Simulation summary

[r²SCAN] am-InGaZnO₄, O atom (bonded to 2 In and 1 Ga; to 1 In and 2 Ga without the defect; 3.38 Å from the defect) at interstitial H (charge -1; as a hydroxyl; nearest metals Ga at 2.3 Å, In at 2.4 Å, Ga at 2.4 Å, Ga at 2.6 Å and In at 3.0 Å) (remark: not checked against measurements; a learned potential made the glass; metals trap two of the electrons, and in HSE06 such forms are almost never as stable as charge +1; includes a lasting rearrangement of the glass; without the cell's charged background, about 0.2 eV higher per unit of positive charge; with the core hole its sign may differ): initial-state oxygen 1s core-electron binding energy minus its mean value in the film without defects = -0.55 eV, initial-state O 1s core-level shift (CLS) from the same atom's binding energy in the pristine structure = -0.61 eV
[DD-r2SCAN] beta-Si3N4 [P63/m], Au on Si's site, net spin 1 μB at charge -2 and 0 μB at charge -3 (remark: such values missed their lab check): emission bandwidth at 0 K for electron capture by a center of charge -2 = 0.41 eV, PL FWHM (0 K, hole capture, initial charge -3) = 0.44 eV